First-principles data

Rb2SnO3 (#63)
functional: HSE06
calculated min. direct gap: 4.01 eV

TiTcAl6 (Cmmm)
functional: r2SCAN
maximum local magnetic moment: 0.31 μ_B
volume magnetization μ_0M: 0.04 T
absolute spin polarisation at the Fermi level: 16 %
magnetic energy difference ΔE = E_other − E_FM (lowest-energy other order): 4.2 meV per magnetic atom

ThNF (#129), temperature: 300
functional: r2SCAN
lattice thermal conductivity along the most conductive direction at 300 K (BTE, r2SCAN): 9.45 W/(m K)
lattice thermal conductivity along the least conductive direction at 300 K (r2SCAN): 3.59 W/(m K)
lattice thermal conductivity anisotropy κ_max/κ_min at 300 K (r2SCAN): 2.6
mean κ_lat at 300 K with no phonon–isotope scattering (r2SCAN phonon BTE): 7.51 W/(m K)
mean relative phonon linewidth at 300 K (r2SCAN): 2.4 %
off-diagonal fraction κ_OD/κ_L at 300 K (BTE, r2SCAN): 4 %

CaFeAgAs2 (P21/c)
functional: HSE06
calculated bandgap: 0.9 eV

K2TiWO6 (#160)
functional: DD-r2SCANH with spin-orbit coupling
bandgap difference (lowest direct − fundamental, DD-r2SCANH): 0.00 eV

CsNbWO6 (#46)
functional: r2SCAN
net magnetic moment μ: 0.0 μB per atom

Ta2Mo2O11 (#166)
functional: r2SCAN+rVV10
electron density-of-states effective mass: 1.418 mₑ
minimum directional electron effective mass: 0.68 mₑ
maximum directional electron effective mass: 1.87 mₑ
vertical energy gap from the conduction band edge to the next band up: 0.00 eV
hole density-of-states effective mass: 8.418 mₑ
smallest principal effective mass of holes: 2.442 mₑ

KLiCa2(PO4)2 (P-3)
functional: r2SCAN
theoretical density: 3.09 g/cm3
signed distance to the hull of all other phases (positive above): 32 meV per atom
cohesive energy per atom: 5.46 eV/atom